First-principles data

methylated amorphous SiO2 (a model of SiOCH), with 2.8 Si-CH3 and 1.4 OH per nm², HfCl4 adsorbed on a full inhibitor layer of bis(dimethylamino)dimethylsilane (bound by SiMe2(NMe2)2 + H* → SiC4H12N* + C2H7N; 0.7 per nm²), 1.45 nm² cell; transition-state theory on HSE06-D3(BJ)//r²SCAN+rVV10 (remark: not checked against measurements; one patch of a glass that a learned potential made; the slab may have a lower form; with estimated vibrations); Arrhenius activation energy for molecular desorption (250 °C) 0.57 eV; lg(k_des/s⁻¹), molecular desorption, T = 150 °C 9.7; lg(k_des/s⁻¹), molecular desorption, T = 250 °C 11.0; lg(k_des/s⁻¹), molecular desorption, T = 350 °C 11.9